With MACE-MPA-0 (machine-learned potential), we obtain for triclinic Sn5GeSi2C4 [P1] a bulk modulus of 63 GPa.

Calculations on Fr2NbBr6 [Fm-3m] with DFT (PBEsol) yield a bulk modulus of 11 GPa.

Calculations on orthorhombic La6PtZn5 [Cmmm] with DFT (PBEsol) yield a bulk modulus of 59 GPa.

With PET-OMat-S+D3(BJ) (machine-learned potential), we obtain for monoclinic Ge6Sn3SiC6 [Pm] a bulk modulus of 119 GPa.

Calculations on tetragonal Rh2AgSi [P4/mmm] with DFT (PBEsol) yield a bulk modulus of 200 GPa.

Calculations on monoclinic MnNi3Ga [C2/c] with r2SCAN meta-GGA (remark: doubtful) yield a bulk modulus of 170 GPa.

With DFT (PBEsol), we obtain for tetragonal FrNaH2 [P4/nmm] a bulk modulus of 14 GPa.

With MACE-MPA-0 (machine-learned potential), we obtain for monoclinic Na2MgZrSe4 [P2/m] a bulk modulus of 41 GPa.

With r2SCAN meta-GGA, we obtain for orthorhombic TaRhCu2Ni2 [Imm2] a bulk modulus of 236 GPa.

With r2SCAN meta-GGA, we obtain for monoclinic HgGa2Se2 [C2/m] a bulk modulus of 20 GPa.

Calculations on rhombohedral K3InF4 [R3m] with DFT (PBEsol) yield a bulk modulus of 28 GPa.

With DFT (PBEsol), we obtain for orthorhombic ZnGeSbAs [I2_12_12_1] a bulk modulus of 59 GPa.